Simulation summary

hexagonal intermetallic LaPd₆Sn₄ [#187] by r2SCAN => V/N 19.5 Å3/atom
orthorhombic intermetallic NaZnAl [#62] by PBEsol => density 3.23 g/cm3, formation energy ΔE_cp relative to the most competing phases 58 meV/atom, density of states at the Fermi energy 0.25 per eV per atom
monoclinic Bi₂(SeO₃)₃ [#14] by r2SCAN => phonon mean free path at which the normalized cumulative κ_L reaches 0.5 (BTE with r2SCAN, T = 300 K) 17.4 nm, four-phonon contribution to the total scattering rate of heat-carrying phonons at 300 K (BTE, r2SCAN) 13.3 %
gahnite (ZnAl₂O₄) by HSE06 => calculated bandgap energy 5.99 eV
Ni5SnAs2 [I4/mmm] by r²SCAN+rVV10 => V/N 15.1 Å3/atom
tetragonal intermetallic La₂Rh₂Sn(211) slab [#127] by r2SCAN (remark: perhaps lowered by a distortion) => surface energy γ 0.90 J m-2
ZrNiAl-type YPdAl by r2SCAN => net spin moment 0.00 Bohr magnetons per atom
monoclinic Ni₂Mn₃O₈ (nickel manganese oxide) [#12] by r²SCAN+U => highest Γ-point phonon frequency without LO–TO splitting 717 cm^-1, relative contribution of the strongest band to the total infrared intensity 19 %, maximum IR mode intensity 2023 km/mol per formula unit, volume-normalized sum of all IR mode intensities 81.31 km/mol per Å³, frequency ω of the phonon with the highest infrared intensity 472 cm^-1
tetragonal AgHg₂InSe₄ (silver mercury indium selenide) [#121], (001) face by r²SCAN+rVV10 => ionization potential (IP) 5.52 eV
monoclinic Ag₂CdSiSe₃S [#8] by r2SCAN => E_form -0.47 eV/atom
monoclinic Cu₂HgGeSeS₃(010) slab [#8] by r2SCAN => surface energy γ 0.47 J m-2
GeAs4O12 [Pbcn] by HSE06, on the structure from r²SCAN, of the electrons alone, at long wavelengths => optical birefringence from the HSE06 hybrid functional 0.025, n_HSE06 1.613
La3Pt4 [R-3] by r2SCAN => bulk elastic modulus 98 GPa
tetragonal intermetallic PdIn₃Sn₄(100) slab [#139] by r²SCAN+rVV10 => surface energy γ 0.20 J m-2
rhombohedral Ba₃ZnO₄ (barium zinc oxide) [#167] by r²SCANh => calculated bandgap energy 3.28 eV
Be2TeSe [I-42d] by r²SCAN+rVV10 => r2SCAN phonon thermal conductivity in the a direction at 300 K from Boltzmann transport theory 44.26 W m⁻¹ K⁻¹, lattice contribution to the thermal conductivity along b at 300 K (Boltzmann transport, r2SCAN meta-GGA) 44.26 W m⁻¹ K⁻¹, lattice thermal conductivity along the c axis at 300 K (BTE, r2SCAN) 44.75 W m⁻¹ K⁻¹, phonon mean free path at which the normalized cumulative κ_L reaches 0.5 (BTE with r2SCAN, T = 300 K) 165.4 nm, κ_L (avg., isotopically pure, 300 K, r2SCAN-BTE) 70.44 W m⁻¹ K⁻¹, four-phonon contribution to the total scattering rate of heat-carrying phonons at 300 K (BTE, r2SCAN) 6.1 %